Computed values

compound, case, method, remark, correlation energy U [eV]
O interstitial in an amorphous In-Zn mixed oxide (In:Zn = 1:1 by moles of metal), "site hosting a peroxo group at defect charge 0, one O having Zn neighbors at 1.96 and 2.09 Å, its partner Zn at 2.06 Å and In at 2.13 Å", HISS, "a learned potential made the glass; not checked against measurements, and a related check on crystals missed; a single hole may be bound too weakly; one site in one model", -1.60
one N atom replacing one O atom in amorphous In-Ga-Zn oxide (In:Ga:Zn atomic ratio 2:1:3), "O site with Ga, Zn, Ga neighbours at 1.86, 1.95, 1.95 Å in the undoped host", DFT-r2SCAN, "a learned potential made the glass; not checked against measurements, and a related check on crystals missed; a single hole may be bound too weakly; one site in one model", -0.56